Q: What does PBE give for simple cubic elemental bismuth?
A: The DOS within ~0.2 eV of EF is 0.591 states/eV per atom and the average vF is 15.94 10⁵ m/s.

Q: What does LDA give for AlBN2 (space group Amm2)?
A: The atomic volume is 10.1 Å3/atom.

Task: estimate the HSE06@PBE result for a sheet of SnBiSbTe4 (+1% biaxial strain in its plane).
Answer: electron affinity (EA) 4.22 eV

Q: What does PBEsol give for hexagonal Ge3Ru8Si (space group P-6m2)?
A: The degree of spin polarisation around EF is -18.43 % and the largest local spin magnetic moment μ_spin is 0.775 Bohr magnetons.

Q: What does PBE+D3(BJ) give for cubic AuMgSn (space group F-43m) (cell parameters taken from MgCuSn)?
A: The DOS within ~0.2 eV of EF is 0.298 states/eV per atom, the average vF is 11.34 10⁵ m/s, the VRH shear modulus G is 37.41 GPa, the E_Hill is 102.5 GPa, the elastic stiffness c11 is 171.6 GPa and the elastic stiffness c12 is 111.7 GPa.

Q: What does PBE+U give for tetragonal F6Rb3Ru (space group I4/mmm)?
A: The net magnetic moment μ is 0.10 μB/atom.

Task: estimate the PBE result for Zr3Mo3Bi2 (space group R32) (-3% biaxial strain in the (0001) plane, other dimensions held).
Answer: strain energy Es 39.17 meV atom⁻¹ and mean in-plane stress σ∥ (positive = tensile) -11.20 GPa

Task: estimate the GFN1-xTB (tight binding) result for In2Ga2AlP5 (space group R3m).
Answer: elastic stiffness c44 28.73 GPa

Q: What does PBE give for hexagonal C2ScTa (space group P63/mmc) ((11-20) biaxial strain, ε = +1%)?
A: The lattice parameter a is 3.246 Å, the cell length c is 10.55 Å, the density is 8.688 g/cm3, the mean NN distance is 2.260 Å, the distance from scandium to the closest atom in its first coordination shell is 2.323 Å and the longest Sc bond length in the first coordination shell is 2.339 Å.

Task: estimate the PBE result for tetragonal FeMnPt6 (space group P4/mmm).
Answer: DOS within ~0.2 eV of EF 0.841 states/eV per atom, degree of spin polarisation around EF 0.43 % and largest local spin magnetic moment μ_spin 3.822 Bohr magnetons

Task: estimate the rev-vdW-DF2 result for tetragonal MgO2Pb (space group P4mm).
Answer: harmonic average of the effective mass of holes over crystal directions 1.364 m_e

Task: estimate the PBE result for hexagonal tungstic oxide (space group P6/mmm).
Answer: K0 177 GPa
Experiment gives WO3 (P21/c) a bulk modulus of 27 GPa.

Q: What does LDA give for hexagonal BiSe4V (space group P-6m2) (remark: doubtful: it includes the strain energy of another functional's geometry)?
A: The enthalpy of formation is -0.23 eV/atom.

Q: What does LDA give for CdMnTe2 (space group R3m) (remark: not the ground state)?
A: The K0 is 46 GPa.
When Cd0.5Mn0.5Te (alloy, zincblende, F-43m) is measured, the bulk modulus is 40 GPa (ultrasonic).

Task: estimate the PW91 result for orthorhombic Mn2NNi2 (space group Cmmm).
Answer: net magnetic moment μ 1.24 μB/atom

Q: What does r2SCAN give for TiPtSi (space group Pnma) (+2.4% biaxial strain in the (100) plane, other dimensions held)?
A: The mean NN distance is 2.516 Å, the distance from titanium to the closest atom in its first coordination shell is 2.679 Å and the longest Ti bond length in the first coordination shell is 3.374 Å.

Task: estimate the PBEsol result for a sheet of HfZrSn2S8 (on the lattice of HfZrSn2Se8).
Answer: ionisation energy 6.71 eV

Q: What does PBE give for trigonal Mo3O (space group P-31c) (under 4.5 GPa pressure)?
A: The DOS within ~0.4 eV of EF is 0.805 states/eV per atom.

Q: What does LDA give for cubic niobium mononitride?
A: The DOS within ~0.2 eV of EF is 0.477 states/eV per atom and the average vF is 8.585 10⁵ m/s.

Q: What does r2SCAN give for a sheet of ZrSSe (remark: doubtful)?
A: The ionisation energy is 6.82 eV.

Q: What does LDA give for orthorhombic Mo2O12ReW (space group Imm2)?
A: The enthalpy of formation is -2.25 eV/atom.

Q: What does PET-OMat-S+D3(BJ) (machine-learned potential) give for monoclinic C10Ge7SiSn2 (space group C2) (+2.25% [100]/[001] shear strain)?
A: The strain energy Es is 3.613 meV atom⁻¹ and the τ_shear is 3.949 GPa.

Q: What does GW (G₀W₀@LDA) give for cubic disodium oxide (space group Fm-3m) ((110) biaxial strain, ε = +2.4%)?
A: The theoretical minimum direct band gap is 3.794 eV.

Task: estimate the PBEsol result for YIn4N5 (space group I4/m) (+0.75% biaxial strain in the (001) plane).
Answer: electron effective mass m* 0.10 m_e